DFT results

| Crystal | Case | Theory | Remark | Result |
|---|---|---|---|---|
| Si dangling orbital (•Si≡Ge2O) in the near-interface region of HfO2/SiO2 on (001)-oriented Si0.75Ge0.25 strained to the Si lattice | 0.4 Å into the Si0.75Ge0.25 from interface 4, the lower (001) face of Si0.75Ge0.25 against SiO2, total charge 0, reaction: Si• + H2O → Si-OH + H | HSE06 | one path at one site in one model; the released atom ends up bonded, not free; more than one step, with one saddle converged; not checked against measurements | relative energy of the transition state (zero: separated neutral dangling bond and H2O gas molecule) 0.66 eV |
| hydroxylated m-ZrO2(-111) slab carrying 4.5 bridging OH per nm² | reaction O-H* + HfCp(NMe2)3 → O-Hf(C5H5)(NMe2)2* + HNMe2 (HfCp(NMe2)3 = (cyclopentadienyl)tris(dimethylamido)hafnium), 1.33 nm² cell | r2SCAN+rVV10 | this method missed its lab check on barriers; a lower, reacted state exists; includes a rearrangement of the surface | transition-state energy relative to the adsorbed state 0.10 eV |
| solution-phase exchange [B(OH)4]⁻ + H2O2 ⇄ [B(HO2)(OH)3]⁻ + H2O (solvent: water) | ligand, in any protonation state: peroxide | PBE0-D3(BJ)/SMD//B3LYP-D4 with 12 explicit outer waters | not checked against measurements, and ωB97M-V/SMD's mean absolute error on binding constants is 1.8 log units | log10 equilibrium constant (25 °C) 0.4 |
| In-Zn-O in the amorphous phase (In:Zn at. ratio 1:2) | 12 non-hydroxyl O atoms (those within 4 Å of the defect) at interstitial H (charge -1; as a hydroxyl; nearest metals Zn at 2.4 Å, Zn at 2.5 Å, In at 2.6 Å, In at 2.6 Å and In at 2.8 Å) | r2SCAN | not checked against measurements; a learned potential made the glass; it may ionize in a larger cell; metals trap two of the electrons, and in HSE06 such forms are almost never as stable as charge +1; includes a lasting rearrangement of the glass; without the cell's charged background, about 0.2 eV higher per unit of positive charge | average initial-state O 1s BE shift vs. the same atoms in the defect-free cell -0.08 eV |
| interstitial N at the (101)[010] symmetric tilt grain boundary in θ-CuAl2 | one solute atom per 0.92 nm² | PBEsol | not checked against measurements; a lower structure of the clean boundary exists | lowest segregation energy relative to an interstitial site in bulk CuAl2 (negative = favored) -0.53 eV |
| CH3C(CH)O* → CH3C(C)O* + H* on Mo(110) | - | RPBE//rev-vdW-DF2 | - | activation energy from the adsorbed reactant 0.69 eV |
| reaction NiCl* → Ni* + Cl* on δ-Ni2Si(100) | - | non-spin-polarized r2SCAN+rVV10//rev-vdW-DF2 in VASP | the same calculation in rev-vdW-DF2 missed its lab check; these minima needn't be the lowest | forward barrier height from the neighboring reactant-side minimum to the saddle point 0.335 eV; reverse activation barrier from the local minimum immediately after the transition state 0.016 eV |
| NH3 on the Ge(100)-(2×1):Cl surface, one Cl on every dimer atom | coverage 0.78 per nm², intact | r2SCAN+rVV10 | - | surface deformation energy 0.30 eV; E_def(adsorbate) 0.00 eV; interaction energy of adsorbate and substrate frozen in their adsorbed geometries -0.76 eV; nonlocal correlation contribution to the adsorption energy (dispersion) -0.19 eV; ZPE change on adsorption 0.10 eV; maximum harmonic frequency of the adsorbate 3523 cm⁻¹ |